r2SCAN's bands fitted to HSE06's (with spin-orbit coupling) predicts that the thallium niobium selenide Tl3NbSe4 in I-43m has an energy gap Eg of the band structure used, at the HSE06+SOC level of 2.26 eV.

r2SCAN's bands fitted to HSE06's (with spin-orbit coupling) predicts that CaMgGeO4 in Pnma has an energy gap Eg of the band structure used, at the HSE06+SOC level of 5.59 eV.

r2SCAN's bands fitted to HSE06's (with spin-orbit coupling) gives Al8SbAs7 in F-43m an energy gap Eg of the band structure used, at the HSE06+SOC level of 1.53 eV.

r2SCAN's bands fitted to HSE06's (with spin-orbit coupling) gives the yttrium gallium oxide Y3GaO6 in Cmc21 an energy gap Eg of the band structure used, at the HSE06+SOC level of 5.48 eV.

r2SCAN's bands fitted to HSE06's (with spin-orbit coupling) predicts that Mg2Ge3O8 in C2/m has an energy gap Eg of the band structure used, at the HSE06+SOC level of 5.32 eV.

r2SCAN's bands fitted to HSE06's (with spin-orbit coupling) gives the bismuth gallium sulfide BiGa2S4 in P4/nnc an energy gap Eg of the band structure used, at the HSE06+SOC level of 2.42 eV.

r2SCAN's bands fitted to HSE06's (with spin-orbit coupling) predicts that CuGa3As2Te2 in C2 (temperature: 600, bands: hse06, carriers: electrons, doping: 19) has an energy gap Eg of the band structure used, at the HSE06+SOC level of 0.84 eV.

r2SCAN's bands fitted to HSE06's (with spin-orbit coupling) gives the magnesium hafnium nitride MgHfN2 in I41/amd an energy gap Eg of the band structure used, at the HSE06+SOC level of 1.73 eV.